Calculated properties

DFT (PBE) predicts that cubic Y3ScCu4 (Im-3m, No. 229) (+3% biaxial strain in the (001) plane, other dimensions held) has a mean NN distance of 3.030 Å, a shortest center-to-vertex distance in the Y coordination polyhedron of 3.030 Å and a distance from Y to its farthest first-shell neighbor of 3.030 Å.
AM05 predicts that orthorhombic FeNi3B2 (Fmm2, No. 42) (+2% uniaxial strain along [010]) (remark: not the ground state) has a near-Fermi-level density of states (DOS, window half-width ≈ 0.2 eV) of 0.804 states/eV per atom, a spin polarization ratio near the Fermi energy of -28.66 % and a largest local spin magnetic moment μ_spin of 1.813 μ_B.
r2SCAN+D3(BJ) gives InGa3Se3S (P3m1) (at 6 GPa) a hole effective mass (harmonic mean over directions) of 0.267 m_0.
GFN1-xTB (tight binding) gives tetragonal GeSi2 (I-4m2, No. 119) (-2% uniaxial strain along [001]) a lowest zone-centre optic mode frequency (negative when imaginary) of 80.91 1/cm.